First-principles data

Within r2SCAN+rVV10, ordered Na2Sn0.5Ge0.5BrCl3 (P1) is found to have an energy of formation of -1.6 eV/atom.
Within r2SCAN meta-GGA, Cd2PrKS4 (P-3m1) is found to have an energy of formation of -1.4 eV/atom.
cadmium diphosphide (C222_1) was studied in HSEsol, where its energy of formation equals -0.1 eV/atom.
Within r2SCAN meta-GGA, Ni3CoGe3Sb9 (R-3) is found to have an energy of formation of -0.1 eV/atom.
divanadium carbide (Pbcn) was studied in r2SCAN meta-GGA, where its energy of formation equals -0.6 eV/atom. Experiment gives V2C (β, hexagonal, P63/mmc) a formation enthalpy of -147.4 kJ/mol, or -0.5092 eV/atom (298 K).
ZrAl4CN4 (R3m) was studied in r2SCAN meta-GGA, where its energy of formation equals -1.4 eV/atom.
magnesium thioaluminate (I-4) was studied in r2SCAN meta-GGA, where its energy of formation equals -1.4 eV/atom.
PbSe (I41/amd) was studied in r2SCAN+rVV10, where its energy of formation equals -0.6 eV/atom. Measurements on PbSe (Fm-3m) find a formation enthalpy of -98.5 kJ/mol (298.15 K, mean of electrochemical cell and calorimetry values).
Within r2SCAN meta-GGA, SnTiF6 (P1) is found to have an energy of formation of -3.2 eV/atom.
In5AgSe8 (P-42m) was studied in r2SCAN+rVV10, where its energy of formation equals -0.6 eV/atom.
Ta3WN4 (P-6m2) was studied in r2SCAN meta-GGA, where its energy of formation equals -1.1 eV/atom.
Nb16Ca12Ba3KO48 (Fm-3) was studied in r2SCAN meta-GGA, where its energy of formation equals -3.0 eV/atom.
Within r2SCAN meta-GGA, IrOsW2 (Pmm2) is found to have an energy of formation of -0.1 eV/atom.
Within HSE06 hybrid DFT, PtIr2 (Pnma) is found to have an energy of formation of 0.1 eV/atom.
Within HSE06 hybrid DFT, In4Na16GeTe12 (I23) is found to have an energy of formation of -0.8 eV/atom.
Within r2SCAN+rVV10, Cd2AsI (P-4m2) is found to have an energy of formation of -0.3 eV/atom.
Within r2SCAN+rVV10, In4Se2S (Pnnm) is found to have an energy of formation of -0.6 eV/atom.
Within r2SCAN meta-GGA, InZn2AgSe4 (I-42m) is found to have an energy of formation of -0.7 eV/atom.
TaTi2N3 (Immm) was studied in r2SCAN meta-GGA, where its energy of formation equals -1.7 eV/atom.
Within r2SCAN meta-GGA, Zr4C3O (Pm-3m) is found to have an energy of formation of -1.5 eV/atom.
Mn3WB4 (P2_1/m) was studied in r2SCAN meta-GGA, where its energy of formation equals -0.4 eV/atom.
Nb3ScO6 (P6_322) was studied in r2SCAN meta-GGA, where its energy of formation equals -2.9 eV/atom.
Within r2SCAN meta-GGA, GaYSi (Cmcm) is found to have an energy of formation of -0.6 eV/atom.
Within r2SCAN+rVV10, Tl3NbS4 (I-43m) is found to have an energy of formation of -0.8 eV/atom.
SnBa2O2S2 (I4/mmm) was studied in r2SCAN+rVV10, where its energy of formation equals -2.2 eV/atom.
BeB38As38Te (P3) was studied in HSE06 hybrid DFT, where its energy of formation equals -0.1 eV/atom.
Within r2SCAN+rVV10, AlInO3 (P6_3/mmc) is found to have an energy of formation of -2.6 eV/atom.
Within r2SCAN meta-GGA, ordered Hf0.25Zr0.75N (P-3m1) is found to have an energy of formation of -2.0 eV/atom.
Within r2SCAN+U, CaMnC2O6 (P-3) is found to have an energy of formation of -2.1 eV/atom.
Within HSE06 hybrid DFT, La2BaSe4 (I-42d) is found to have an energy of formation of -2.3 eV/atom.
Within r2SCAN+rVV10, GeSiTe2 (R3m) is found to have an energy of formation of 0.1 eV/atom.
Within r2SCAN meta-GGA, scandium aluminate (P-6m2) is found to have an energy of formation of -3.5 eV/atom.